Pt(MeCp)Me3 adsorbed on amorphous InGaZnO4 with 6.9 OH per nm², molecular adsorption, coverage 0.86 nm⁻² by r2SCAN+rVV10 (remark: partly dissociated, with a bond stretched by over 18%; one small patch, and a learned potential made the glass; the surface is metastable, as it has a lower form; a bond of the surface opens) -> adsorption-induced vacuum level shift -0.09 eV